| formula | theory | remark | result |
|---|---|---|---|
| bilayer with GeH on top of GaTe | HSE06 with r2SCAN's spin-orbit shift | - | calculated band gap of GaTe 2.11 eV; calculated band gap of GeH 1.95 eV |
| P4/nmm WO3(001) on I41/a CaZnF4(001) | r2SCAN+rVV10 with HSE06 band edges | - | valence band lineup (WO3 measured from CaZnF4) 1.06 eV; conduction band lineup (WO3 measured from CaZnF4) -5.10 eV |
| La on AlGaAs2(001) | r2SCAN with HSE06 band edges | this method failed a lab check: a barrier's change between two contacts on one III–V crystal; this method failed a lab check: a barrier's change between two nitrides or other such compounds on Si or Ge | n-type Schottky barrier height 0.342 eV; p-type Schottky barrier height 1.40 eV |
| SrSn2As2(0001) deposited on TaRu(101) | r2SCAN+rVV10 | - | work of interfacial separation 1.76 J/m2; closest atomic contact across the interface 2.50 angstrom; contact potential difference -0.763 eV |